Within one-shot HSE06 on r2SCAN+rVV10 orbitals and geometries, a free-standing (010) film of 3 cation layers cut from θ (C2/m) Al2O3 (indexed on a 11.8 × 2.9 × 5.6 Å cell, bare) (remark: not checked against measurements) is found to have an energy of the crystal that it was cut from relative to the bulk α (corundum, R-3c) phase of 45.1 meV per cation.